DFT results

Within r2SCAN+rVV10, the (01-13) surface of Sb2Te3 (P-3m1) (ending in Te over Sb) is found to have an azimuthally averaged tensile surface stress of -0.1 N/m.

Within DFT (r2SCAN), AsBBa<sub>3</sub>O<sub>3</sub> (P6<sub>3</sub>/mmc, hexagonal) is found to have a distance to the convex hull of 0.0 meV per atom, an atomisation energy per atom of 5.50 eV atom⁻¹ and a calculated density of 4.91 g/cm³.